Calculated properties

## saddle point for N migration into the Si-terminated (10-12) surface of NbSi2, 9.8 atoms of N per nm² adsorbed (10 per cell), weakest-bound atom between its most favourable site at most 2.15 Å below the surface and its most favourable site 2.15–4.3 Å below, the others remaining on the surface
rev-vdW-DF2 results
remark: the layer reconstructs the surface, and other reconstructions may be lower
largest displacement of a host atom (in the cell, from all its N atoms together): 1.10 Å
strain energy of the host lattice (in the cell, from all its N atoms together): 6.71 eV

## β-Ga2O3 (space group C2/m), Mg on Ga's site next to a vacancy of Ga, on the Ga site with 4 O neighbours at a mean 1.84 Å and the Ga site with 6 O neighbours at a mean 2.00 Å, net spin 2 μB at charge -2 and 1 μB at charge -3, in a metastable form at charge -3
r2SCAN meta-GGA results
remark: the pair isn't bound at some charges; its two charges lie on unlike sites; such values missed their lab check
relaxation energy (charge -2, from the geometry of charge -3): 0.93 eV
Huang Rhys factor (charge -2, from the geometry of charge -3): 22
effective phonon energy (charge -2, along the -2/-3 configuration coordinate): 34 meV
relaxation energy (charge -3, from the geometry of charge -2): 1.00 eV
Huang Rhys factor (charge -3, from the geometry of charge -2): 22
effective phonon energy (charge -3, along the -2/-3 configuration coordinate): 39 meV

## MoN (space group Pnma), Bi migration by the vacancy mechanism, on Mo's site, paired with a vacancy of Mo, axes b < c < a, rich limits set by the pure elements or spontaneous vacancies, ignoring other compounds
r2SCAN meta-GGA results
remark: this method missed its lab check; the perfect host can distort, which makes this less sure; a structure wasn't relaxed in its final electronic state; diffusion in real samples may be far faster
activation energy of diffusion with equilibrium vacancies (Mo-rich): 2.64 eV
activation energy of diffusion with equilibrium vacancies (N-rich): 1.61 eV

## bare amorphous InGaZnO4, one impact of a neutral 15 eV Ar atom, incident along the normal, aimed at a point 0.1 Å from the highest In atom, on a line that passes 1.69 Å from O at the top and 0.10 Å from In 1.2 Å below the top, slab at 0 K, depths below the host's highest atom, negative above it
r²SCAN molecular dynamics results
remark: one trajectory, not a mean; a learned potential made the glass
kinetic energy of the slab (at 1.3 fs): 0.00 eV
kinetic energy of the slab (at 8.9 fs): 0.00 eV
kinetic energy of the slab (at 16.6 fs): 0.02 eV
kinetic energy of the slab (at 24.6 fs): 0.28 eV
kinetic energy of the slab (at 34.4 fs): 2.49 eV
kinetic energy of the slab (at 38.1 fs): 5.04 eV

## single Cu adatom at an A-type step on Cu(111) with 50% Sn in the edge row, at every other site
transition-state theory on r²SCAN+rVV10 results
remark: this method missed its lab check on barriers; the adatom is metastable, as it's lower once it enters or rearranges the surface; the added element's arrangement is assumed; the prefactor is assumed, and may be tenfold off; only a scale, as the barrier is under 3 kT
rate per path of hopping on the terrace (25 °C): 1.8e+11 s⁻¹
rate per path of hopping on the terrace (100 °C): 3.2e+11 s⁻¹
rate per path of hopping on the terrace (250 °C): 6.2e+11 s⁻¹
rate per path of hopping on the terrace (400 °C): 8.9e+11 s⁻¹

## tetragonal (P42/nmc) phase of Hf0.5Zr0.5O2 doped with Mg on 6.25% of cation sites, with 3.12% of the O sites vacant for charge compensation, epitaxially strained to the (111) plane of the polar phase at -2% biaxial strain, in its own lowest-energy orientation, single Hf15Zr15Mg2O62 SQS
GGA-PBEsol results
remark: the same calculation in r2SCAN+rVV10 missed its lab check; the tetragonal cell is distorted, and is tetragonal only on average
mean static permittivity (at fixed strain): 35.5
static permittivity normal to the film (at fixed strain, with its fourfold axis at about 55° to the film's normal): 28.6
lowest principal static permittivity (at fixed strain): 21.6
middle principal static permittivity (at fixed strain): 30.9
highest principal static permittivity (at fixed strain): 54.1

## Ce-doped MgZnO2 (Pmc2₁), 6.25% Ce_Mg, 1.3×10²¹ cm⁻³, ordered-alloy model without spin-orbit coupling, periodic arrangement of neutral dopant atoms, undoped bulk r2SCAN cell dimensions
LAK on r²SCAN geometries results
remark: not checked against measurements
shift of the valence band edge on doping (aligned at the host's cores): -0.050 eV
spectral weight kept by the valence band edge: 93 %
share of the valence band edge on Ce: 0.2 %
spin splitting of the valence band edge (minority minus majority): 0.000 eV
shift of the conduction band edge on doping (aligned at the host's cores): -0.007 eV
spectral weight kept by the conduction band edge: 93 %

## gaseous SnMe3Br, name: bromotrimethyltin
binary-encounter-Bethe (BEB) theory on G0W0 levels//ωB97X-D3(BJ) results
remark: this method missed its lab check
peak total electron-impact ionization cross section: 18.3 Å²

## initial complex formed between AlH(CH3)F and HF in the gas phase before protolytic cleavage to AlHF2 and CH4, S = 0
ωB97X-D3(BJ) results
Al-C distance (bond that the reaction breaks): 1.94 Å
Al-C Mayer bond order (bond that the reaction breaks): 1.09
H-F distance (bond that the reaction breaks): 0.96 Å
H-F Mayer bond order (bond that the reaction breaks): 0.84
Al-F distance (bond that the reaction forms): 2.09 Å
Al-F Mayer bond order (bond that the reaction forms): 0.33

## hexagonal MoP (space group #187), substrate-free layer, 1.13 nm thick, parallel to the (11-20) plane, 7-atomic-layer slab, ordered Cl adsorption on the top side at a coverage of 5.6 × 10¹⁴ atoms/cm²
r2SCAN meta-GGA results
remark: magnetic here, unlike the bulk, perhaps spuriously; functionals differ widely on its moments
density of states at the Fermi level (per atom of the conductor): 0.426 states/(eV atom)

## SiH2I2(ads) → SiHI2(ads) + H(ads) on MoSi2(112) (tetragonal, Si termination, I precoverage 5.6 nm⁻²), surface cell area 1.24 nm²
r²SCAN+rVV10//rev-vdW-DF2 results
remark: the same calculation in rev-vdW-DF2 missed its lab check on clean surfaces' barriers; the surface itself rearranges; the layer rearranges into a higher form than its reference, and a lower one may exist; the barrier may be far too high, as the path may not begin at the reactant's lowest pose; the search may have missed a lower arrangement of the layer
reverse activation barrier from the separately adsorbed products: 1.38 eV

## hydroxylated monoclinic HfO2(-111), with 2.3 terminal OH and 2.3 bridging OH per nm², then modified (OH replaced by Cl: 3.1 per nm²), recoil ejection of HfCl from the surface, kick along the outward normal to the group HfCl as a whole with ligands that it shared with its neighbours, which has 6 Hf-O, 1 Hf-Cl and 1 Cl-Hf bonds to the surface and whose Hf lies 2.51 Å below the highest atom, 1.31 nm² cell at 0 K, one trajectory after a recoil of 24.47 eV, the departing fragment being the kicked atoms with any ligands that hung on them, less any that have broken away
r²SCAN molecular dynamics results
force pulling the departing fragment back (at 95.8 fs): 4.91 eV/Å
force pulling the departing fragment back (at 115.3 fs): 3.77 eV/Å
force pulling the departing fragment back (at 137.8 fs): 1.20 eV/Å
force pulling the departing fragment back (at 161.8 fs): 1.40 eV/Å
force pulling the departing fragment back (at 187.3 fs): 0.17 eV/Å
force pulling the departing fragment back (at 214.3 fs): 2.64 eV/Å

## wurtzite-phase Al0.67Sc0.33N(0001) layer between two tungsten (110) contacts held at the same potential, 8 cation planes thick, ordered alloy with zigzag chains of the rarer cation, bcc W strained to fit the film, abrupt single-domain model, polarized from bottom to top, with one N moved from the film's outermost layer into the electrode at the bottom interface, one per 83 Å², neutral cell, planes counted from the interface that the polarization points away from
r²SCAN+rVV10 results
remark: not checked against measurements
mean cation Bader charge in cation plane 7: 2.22 e
mean cation Bader charge in cation plane 8: 2.08 e

## adlayer of AlF on the Al-terminated (110) surface of D0₂₃-type ZrAl3, surface cell area 1.47 nm²
optB88-vdW//rev-vdW-DF2 results
remark: not checked against measurements; lies above a mixture of thinner and denser layers in rev-vdW-DF2
mean adsorption energy per adsorbate (negative if bound) (2.0 per nm²): -1.72 eV
mean adsorption energy per adsorbate (negative if bound) (4.1 per nm²): -1.72 eV
mean adsorption energy per adsorbate (negative if bound) (6.1 per nm²): -1.77 eV
mean adsorption energy per adsorbate (negative if bound) (8.2 per nm²): -1.82 eV

## In on Ru's site in amorphous Ru70Ta30, mean over sites
r2SCAN meta-GGA results
remark: this method missed its lab check; a learned potential made the glass; only 2 sites gave a value; sites were chosen for an easy hop of the host's atom
activation energy of the vacancy hop relative to Ru's own (barrier difference less binding): -1.19 eV

## aqueous cleavage of the Si-O bond of Si(OH)2-O in the ring Si(OH)2O(SiH2O)2 (a cluster model of strained SiO2) by H3PO4 with H3O⁺, 3 extra explicit H2O, [preassociated etchant] = 1 M, associative mechanism
B3LYP-D4/C-PCM results
remark: this method missed its lab check
Gibbs energy rise at 25 °C (between the two points that set ωB97M-V's barrier): 58.3 kJ/mol

## gas-phase dissociative ionization e⁻ + Hf(NMe2)3(SMe) → Hf(NMe2)3⁺ + SMe + 2 e⁻
r²SCAN-D4//ωB97X-D3(BJ) results
remark: not checked against measurements
thermochemical threshold energy at 0 K: 9.22 eV

## unmodified RuAl (110) surface, ordered monolayer of the thiol C11H24OS (R-SH → RS* + ½ H2, R = 11-hydroxyundecyl), packing density 3.99 molecules/nm², 1 per supercell
r²SCAN+rVV10 on rev-vdW-DF2 geometries results
remark: not checked against measurements; r2SCAN+rVV10's magnetism here may be an artefact
reaction energy per molecule (from the uncoated surface and the gas, negative if favourable): -3.27 eV
work function of the uncoated surface: 4.81 eV

## regular Si-O bond near the interface of nitrided SiO2 on Si0.75Ge0.25(110) strained to Si, 0.0 Å into the amorphous SiO2 from interface 1, total charge 0, reaction: among the atoms of Si-O + H2, a step that breaks H-H and forms Si-H and O-H
r²SCAN+rVV10 results
remark: one path at one site in one model; not checked against measurements
energy of the initial state relative to the neutral site alone and H2 in the gas: 0.38 eV
energy of the final state relative to the neutral site alone and H2 in the gas: 1.62 eV

## Al(CH3)3Cl(a) → Al(CH3)3(a) + Cl(a) on the Al-terminated (001) face of θ-CuAl2
r²SCAN+rVV10//rev-vdW-DF2 results
remark: the same calculation in rev-vdW-DF2 missed its lab check
activation barrier from the adsorbed reactant: 0.37 eV

## tetragonal Al3Nb (space group #139), interstitial nitrogen paired with an aluminum vacancy, V_Al on the 2b site, D0₂₂ type
r²SCAN + defect scattering theory results
remark: not checked against measurements; only the initial slope, as a whole at.% may add far less; may not be converged with the cell's size
residual resistivity in the dilute limit (averaged over directions): 44.6 μΩ cm per at.%
residual resistivity in the dilute limit (along a): 48.9 μΩ cm per at.%
residual resistivity in the dilute limit (along c): 36.0 μΩ cm per at.%

## beta-Si3N4, aluminum substituting for silicon paired with oxygen substituting for nitrogen, 3-coordinate N site, mean N–Si bond length 1.73 Å, spin-only moments 1 μB (charge -1) and 0 μB (charge -2)
HSE06 hybrid DFT results
remark: one charge is never the lowest (negative U); the pair isn't bound at some charges; such values missed their lab check
emission width at 0 K (hole capture at charge -2): 0.63 eV

## ligand-exchange pathway from NbI5 + SiCl4 to NbClI4 + SiCl3I in the gas phase
ωB97M-V//ωB97X-D3(BJ) results
remark: not checked against measurements
activation enthalpy at 298 K (from separated reactants, singlet path): 97.3 kJ/mol

## a layer of atomic O on the Ni/Si-terminated NiSi(010) surface, axes b < a < c, 5.2 O atoms/nm²
RPBE on rescaled rev-vdW-DF2 geometries results
remark: the same calculation in rev-vdW-DF2 missed its lab check on pure metals
mean adsorption energy per O atom (O taken from gaseous H2O minus H2, negative if exothermic): -0.86 eV